First-principles data

crystal; space group; system; theory; remark; result
MgNiSi (010) surface; Pnma, orthorhombic; film thickness 7.9 Å; r2SCAN+rVV10; -; surface energy 1.70 J/m2
AgZn2GaS4; I-42m; (100) surface, 5.5 Å film; HSE06 hybrid DFT; -; "mean distance to the nearest neighbour 2.248 Å; distance between the film's outermost nuclei 5.602 Å; shortest distance between two atoms 2.190 Å"
Pt₃Ti₂; Fmmm, orthorhombic; -; DFT (PBEsol); -; volume 15.4 Å³/atom
In₂Rh₂Zn; P4/mbm, tetragonal; neutral Zn on the In site, 30-atom supercell; DFT-LDA; -; density of states within about 0.4 eV of the Fermi level 0.402 states/eV per atom
Al4As3Sb; I212121; S substituting for Sb, 1 in 4; HSE06 hybrid DFT; doubtful; "net spin moment of the cell 0.000 μB; largest spin moment on one atom 0.000 μB"
CdZrF6; Fm-3m; (001) surface, 16.9 Å film; r2SCAN meta-GGA; -; electron affinity 3.79 eV
Cd₄Mg₂S₃Se₃; P2/m, monoclinic; neutral Mg-site vacancy, supercell size: 24 atoms, reference: pure elements; HSE06 hybrid DFT; doubtful: it includes the strain energy of another functional's geometry; formation energy 5.02 eV
As₃Ga₈Sb₅; P1, triclinic; Sn-on-Sb substitution (site 5 of 5), 1-in-10 replacement; N12; -; density of states within about 0.4 eV of the Fermi level 0.135 states/eV per atom
As₂CaLa₂; P4/mbm, tetragonal; -; DFT (PBEsol); -; "density of states within about 0.2 eV of the Fermi level 0.520 states/eV per atom; shear modulus (Hill average) 39.48 GPa; Young's modulus (Hill average) 97.89 GPa; elastic constant C11 109.0 GPa; elastic constant C12 33.53 GPa; elastic constant C13 39.60 GPa"
Eu₂Ge₃Mg₄Si; Amm2, orthorhombic; -; r2SCAN meta-GGA; -; volume 22.0 Å³/atom
CoFeNi₄ (110) surface; Pmm2, orthorhombic; film thickness 8.0 Å; HSE06 hybrid DFT; -; computed band gap 0.00 eV
Co₃Cu₆TiZr₂; Fmmm, orthorhombic; -; DFT-LDA; -; density of states within about 0.4 eV of the Fermi level 0.397 states/eV per atom
AuFePd₂; P4/mmm, tetragonal; -; vdW-DF-cx; -; net magnetic moment 0.89 μB/atom
Cl₂MoO₂; -; N-on-O substitution (site 2 of 2) in a sheet, 1-in-8 replacement; r2SCAN+rVV10; -; ionization energy 8.05 eV
Ca2Mg3Y; P4/mmm; (110) surface, 10.8 Å film; r2SCAN meta-GGA; -; surface energy 0.75 J/m2
RuO3; P6322; -; HSE06 hybrid DFT; -; density of states within about 0.2 eV of the Fermi level 0.266 states/eV per atom